When Fe₈Pt (space group I4/mmm) is calculated with r2SCAN, the density is 9.67 g/cm³, the energy above competing phases is 11 meV/atom, the cohesive energy is 4.89 eV/atom and the states at Fermi level is 0.45 per eV per atom.
We ran r2SCAN on Sb₈Se₃S₉ (space group P1̄) and found that its theoretical Kane energy of the transition across the least direct gap is 0.00 eV.
When BiIn₂Te₃ (space group P3̄m1) is calculated with r2SCAN+rVV10, with independent particles, the film's extinction coefficient k at 193 nm is 1.87 and the film's refractive index n at 193 nm is 1.15.
We ran an NMR calculation (GIPAW in PBEsol, calibrated on measured shifts) on MgAl₂GeN₄ (space group I4̄2m) (element: Mg) and found that its mean shift of ²⁵Mg is 87.1 ppm.
We ran r2SCAN with independent particles and HSE06's gap, at 589 nm on trirutile magnesium ditantalate and found that its birefringence at 589 nm, if that lies below the direct gap is 0.091 and its refractive index at 589 nm, if that lies below the direct gap is 2.15.
When AlTa₂O₆ (space group P4₂/mnm) is calculated with r2SCAN, the volume is 10.7 Å³/atom.
When Zn₂GeTe₄ (space group I4̄2m) is calculated with AMSET without the carriers' screening of phonons (r2SCAN's bands fitted to HSE06's, with spin-orbit coupling), the mobility of holes at 600 K by AMSET is 44 cm²/(V s), the Seebeck coefficient with 10¹⁹ holes per cm³ at 600 K by AMSET is 385 μV/K, the mobility of holes at 600 K by AMSET along the second-best axis is 43 cm²/(V s), the rate at which polar phonons scatter holes in the pure crystal at 600 K is 62.1 per ps, the share of polar phonons in the pure crystal's scattering of holes at 600 K is 88 % and the conductivity with 10¹⁹ holes per cm³ at 600 K by AMSET is 55 S/cm.
We ran HSE06 on ThTa₂O₇ (space group C2/m) and found that its static dielectric constant is 28.4.